First-principles data

PBEsol+U predicts that SrWO4 (space group R-3m) has a lowest optical phonon at the zone centre (negative if imaginary) of -192.6 cm⁻¹, a mean electronic relative permittivity of 7.218, a long-wavelength refractive index (mean over directions) of 2.687 and a birefringence (extraordinary less ordinary index) of -0.539. As measured, SrWO4 (I41/a) has a refractive index of 1.8719 (at 589 nm, along c). r2SCAN gives tetragonal Sr4CaTe5 (space group I4/mmm) a lowest optical phonon at the zone centre (negative if imaginary) of 32.77 cm⁻¹.